DFT results

At the SevenNet-l3i5 (machine-learned potential) level, ordered Sr0.5Ca0.5PbO3 (Pmc2_1, No. 26) shows a volume of 14.8 Å³ per atom.